Simulation summary

We ran rev-vdW-DF2//r2SCAN+rVV10 on the etch step (*O)3Ti(OH) + HF(g) + H2O(g) → (*O)3TiF + H2O(g) + H2O(g) (HF replacing OH, with H2O as the proton's relay; Ti in place of the reacting Si atom) on SiO2(101) surface in the α-cristobalite phase with a silanol number of 4.9 OH/nm² (single silanols) (1.63 nm² cell) (remark: r2SCAN+rVV10 missed its lab check on barriers; a barrierless path may exist; a higher saddle may lie on the way; the saddle covers only a later part of the step; the saddle covers only part of the step) and found that its reverse barrier from the adsorbed products is 0.19 eV.
We ran ωB97M-V//r2SCAN+rVV10 on the reaction O-H* + SiH3(NiPr2) → O-SiH3* + HNiPr2 (first ligand exchange) on OH-terminated amorphous InGaZnO4 (6.9 OH/nm²) (1.16 nm² cell) (remark: r2SCAN+rVV10 missed its lab check on barriers; a higher saddle may lie on the way; one patch of a glass that a learned potential made; the by-product is still bonded) and found that its reverse barrier from the adsorbed products is 0.83 eV.
We ran r²SCAN on a Si dangling bond (backed by two Si and one Ge, a model of the Pb1 centre) near the interface of SiO2 on Si0.75Ge0.25(001) strained to the silicon lattice (1.0 Å into the Si0.75Ge0.25 from interface 1, total charge +1, reaction: Si-H → bare Si + H in a nearby bond) (remark: one path at one site in one model; the same calculation in HSE06 missed its lab check) and found that its activation energy for the reverse reaction, Ea,r is 0.57 eV.
When a near-interface Si dangling bond backed by three O, SiO2 on Si(110) (4.3 Å into the amorphous SiO2 from interface 2, total charge 0, reaction: Si• + H2 → Si-H + H) is calculated with RPBE (remark: one path at one site in one model; the products have a lower arrangement; no saddle lies above both ends; the same calculation in HSE06 missed its lab check), the activation energy for the reverse reaction, Ea,r is 0.00 eV.
When the etch step (*N)SiF3 + H2O(g) + H2O(g) → *NH + H2O(g) + SiF3(OH)(g) (H2O breaking the last Si-N back bond, with a second H2O as the proton's relay; once the site has reacted with 2 HF; the site also has a dative bond) on β-Si3N4(0001) with 6.0 NH2 and 6.0 NH per nm² (1.50 nm² cell) is calculated with rev-vdW-DF2//r2SCAN+rVV10 (remark: r2SCAN+rVV10 missed its lab check on barriers; a higher saddle may lie on the way; other bonds change too; the by-product is still bonded; the reference surface relaxed to a lower form), the reverse barrier from the adsorbed products is 1.40 eV and the maximum energy climb along the path through desorption, from any state to a later one is 1.23 eV.
We ran rev-vdW-DF2//r2SCAN+rVV10 on the etch step *Al + *OH + HBr(g) → *Al-Br + H2O(g) (HBr turning OH into H2O) on amorphous Al2O3 surface with 7.2 OH nm⁻² (1.11 nm² cell) (remark: not checked against measurements; a higher saddle may lie on the way; a lower path may exist; one patch of a glass that a learned potential made; other bonds change too; the saddle covers only a later part of the step; the saddle covers only part of the step; the surface is metastable, as it has a lower form) and found that its reverse barrier from the adsorbed products is 0.19 eV.
We ran HSE06-D3(BJ)//r2SCAN+rVV10 on the etch step (*Si)Si(OH)3 + H2O(g) + H2O(g) → *SiH + H2O(g) + Si(OH)4(g) (H2O breaking the last Si-Si back bond, with a second H2O as the proton's relay; once the site has reacted with 2 H2O) on Si(111) surface with each topmost Si atom bonded to one H atom (1.15 nm² cell) (remark: r2SCAN+rVV10 missed its lab check on barriers; may include the relief of strain in an etched pit) and found that its reverse barrier from an intermediate is 2.31 eV.
We ran r²SCAN on an O vacancy close to the interface between Al2O3 and the cation-terminated (001) surface of In0.5Ga0.5As (2.0 Å into the amorphous Al2O3 from interface 1, the upper cation-terminated (001) face of In0.5Ga0.5As against Al2O3, total charge +1, reaction: H in the O vacancy → the vacancy + H on a nearby anion) (remark: one path at one site in one model; the products have a lower arrangement; not checked against measurements) and found that its activation energy for the reverse reaction, Ea,r is 0.23 eV.